Hf5Sn2Te4S8 [C2/m] by r2SCAN+rVV10 -> density 6.18 g/cm³, energy above competing phases 37 meV/atom, cohesive energy 5.26 eV/atom
VCo2Ga5 [P42/m] by r2SCAN -> energy of formation -0.13 eV per atom